DFT results

a single Cu adatom on monolayer WS2 under 1.5% of biaxial tension by PBEsol (remark: the same calculation in r2SCAN+rVV10 missed its lab check on metal adatoms) => adsorption energy relative to the free atom (negative = bound) -1.544 eV
single Ir atom adsorbed on monolayer 1T-HfSe2 by r2SCAN+rVV10 (remark: this method missed its lab check on metal adatoms; may depend on the cell and k-mesh) => adsorption energy relative to the free atom (negative = bound) -4.912 eV
isolated Mo atom on Pt(111) precovered with 1/4 monolayer of N by RPBE (remark: the same calculation in r2SCAN+rVV10 missed its lab check on metal adatoms; the adatom is metastable, as it's lower once it enters or rearranges the surface; the added element's arrangement is assumed) => adsorption energy relative to the free atom (negative = bound) -4.813 eV
isolated W adatom on Ti(0001) under 3% biaxial compressive strain by r2SCAN+rVV10 (remark: this method missed its lab check on metal adatoms; functionals disagree on its spin; the clean slab's structure differs between functionals) => adsorption energy relative to the free atom (negative = bound) -5.692 eV
single H adatom on the W(100) surface by r2SCAN+rVV10 (remark: not checked against measurements; the program warned about an electronic state; the slab's magnetism may be an artefact) => adsorption energy relative to the free atom (negative = bound) -3.364 eV
a single Pb adatom on Hf(0001) by PBEsol (remark: the same calculation in r2SCAN+rVV10 missed its lab check on metal adatoms) => adsorption energy relative to the free atom (negative = bound) -4.079 eV
isolated Ag adatom on Mo(110) under 3% biaxial compressive strain by RPBE (remark: the same calculation in r2SCAN+rVV10 missed its lab check on metal adatoms) => adsorption energy relative to the free atom (negative = bound) -2.265 eV
single H atom adsorbed on monolayer MoTe2 by r2SCAN+rVV10 (remark: not checked against measurements; the program warned about an electronic state; may depend on the cell and k-mesh) => adsorption energy relative to the free atom (negative = bound) -1.489 eV
single Si adatom on clean GaAs(110) by HSE06+D3(BJ)//r2SCAN+rVV10 (remark: not checked against measurements; the adatom is metastable, as it's lower once it enters or rearranges the surface) => adsorption energy relative to the free atom (negative = bound) -2.928 eV
a single Os adatom on bare TaC(100) by rev-vdW-DF2 (remark: the same calculation in r2SCAN+rVV10 missed its lab check on metal adatoms) => adsorption energy relative to the free atom (negative = bound) -5.750 eV
single P adatom on the Mg(0001) surface by r2SCAN+rVV10 (remark: not checked against measurements) => adsorption energy relative to the free atom (negative = bound) -3.831 eV
Co adatom on pseudomorphic 2 ML Ru/Ir(111) by PBEsol (remark: the same calculation in r2SCAN+rVV10 missed its lab check on metal adatoms; the added element's arrangement is assumed) => adsorption energy relative to the free atom (negative = bound) -4.853 eV
single W adatom on the Cu(111) surface whose outermost layer is one-quarter Ta by r2SCAN+rVV10 (remark: this method missed its lab check on metal adatoms; a lower site may have been missed; the adatom is metastable, as it's lower once it enters or rearranges the surface; the adatom is partly embedded, or the surface buckles under it; the added element's arrangement is assumed) => adsorption energy relative to the free atom (negative = bound) -4.839 eV
single Ag atom adsorbed on monolayer 1T-SnS2 by HSE06+D3(BJ)//r2SCAN+rVV10 (remark: the same calculation in r2SCAN+rVV10 missed its lab check on metal adatoms; the program warned about an electronic state; may depend on the cell and k-mesh) => adsorption energy relative to the free atom (negative = bound) -1.565 eV
isolated Mn adatom on Al(111) under 1.5% biaxial compressive strain by r2SCAN+rVV10 (remark: this method missed its lab check on metal adatoms) => adsorption energy relative to the free atom (negative = bound) -2.092 eV
a single Al adatom on monolayer 1T-PtSe2 by PBEsol (remark: the same calculation in r2SCAN+rVV10 missed its lab check on metal adatoms) => adsorption energy relative to the free atom (negative = bound) -2.250 eV
isolated Co adatom on Ru(0001) under 1.5% biaxial compressive strain by RPBE (remark: the same calculation in r2SCAN+rVV10 missed its lab check on metal adatoms) => adsorption energy relative to the free atom (negative = bound) -3.481 eV
single Re_ad on clean Al2O3(0001) (α phase) by r2SCAN+rVV10 (remark: this method missed its lab check on metal adatoms) => adsorption energy relative to the free atom (negative = bound) -1.697 eV
single Au adatom on 3%-biaxially-tensile-strained monolayer MoS2 by rev-vdW-DF2 (remark: the same calculation in r2SCAN+rVV10 missed its lab check on metal adatoms) => adsorption energy relative to the free atom (negative = bound) -0.931 eV
a single Sn adatom on TiN(111), with a full layer of O in the places of the next N by r2SCAN+rVV10 (remark: this method missed its lab check on metal adatoms; an idealized termination) => adsorption energy relative to the free atom (negative = bound) -2.983 eV
a single Au adatom on bare rutile TiO2(110) by r2SCAN+rVV10 (remark: this method missed its lab check on metal adatoms; depends on the slab's thickness) => adsorption energy relative to the free atom (negative = bound) -1.037 eV
single V atom adsorbed on monolayer 1T-ZrS2 by r2SCAN+rVV10 (remark: this method missed its lab check on metal adatoms; may depend on the cell and k-mesh) => adsorption energy relative to the free atom (negative = bound) -3.838 eV
isolated Pt adatom on Au(111) under 1.5% biaxial compressive strain by PBEsol (remark: the same calculation in r2SCAN+rVV10 missed its lab check on metal adatoms) => adsorption energy relative to the free atom (negative = bound) -4.296 eV
single Sb adatom on F-terminated Si(111) (one F per surface Si atom) by rev-vdW-DF2 (remark: not checked against measurements; the adatom is metastable, as it's lower once it enters or rearranges the surface; an idealized termination) => adsorption energy relative to the free atom (negative = bound) -0.155 eV
one Ga adatom on 4H-polytype SiC(0001) with every top Si capped by one H by rev-vdW-DF2 (remark: the same calculation in r2SCAN+rVV10 missed its lab check on metal adatoms) => adsorption energy relative to the free atom (negative = bound) -0.404 eV
a single Si adatom on monolayer MoSe2 by rev-vdW-DF2 (remark: not checked against measurements; functionals disagree on its spin) => adsorption energy relative to the free atom (negative = bound) -1.343 eV
single Pt adatom on the Zr(0001) surface by r2SCAN+rVV10 (remark: this method missed its lab check on metal adatoms; the slab's magnetism may be an artefact) => adsorption energy relative to the free atom (negative = bound) -7.530 eV
single Mg adatom on the Nb(110) surface by RPBE (remark: the same calculation in r2SCAN+rVV10 missed its lab check on metal adatoms) => adsorption energy relative to the free atom (negative = bound) -1.453 eV
a single Mg adatom on monolayer 1T-HfS2 by rev-vdW-DF2 (remark: the same calculation in r2SCAN+rVV10 missed its lab check on metal adatoms) => adsorption energy relative to the free atom (negative = bound) -1.341 eV
isolated Pt adatom on graphene under 1.5% biaxial tensile strain by r2SCAN+rVV10 (remark: this method missed its lab check on metal adatoms) => adsorption energy relative to the free atom (negative = bound) -1.845 eV
single Ge adatom on clean TiC(100) by rev-vdW-DF2 (remark: not checked against measurements) => adsorption energy relative to the free atom (negative = bound) -3.445 eV
isolated Zn atom on 2×1-reconstructed Ge(100) with each dimer atom capped by one H by HSE06+D3(BJ)//r2SCAN+rVV10 (remark: the same calculation in r2SCAN+rVV10 missed its lab check on metal adatoms) => adsorption energy relative to the free atom (negative = bound) -0.524 eV